Computed values

a (111) twin grain boundary in MnP-type NiSi decorated with interstitial H atoms (solute coverage 0.88 atoms/nm²) was studied in DFT-r2SCAN, where its minimum H–Ni separation equals 1.65 Å and its segregation-induced normal expansion of the grain boundary, relative to the undecorated boundary equals 0.03 Å.

interstitial H at the Σ5(210)[001] STGB in CsCl-type NiAl (solute coverage 2.73 atoms/nm²) was studied in DFT-r2SCAN, where its minimum H–Ni separation equals 1.61 Å, its net Bader charge of the H solute atom equals -0.31 e and its segregation-induced normal expansion of the grain boundary, relative to the undecorated boundary equals 0.05 Å.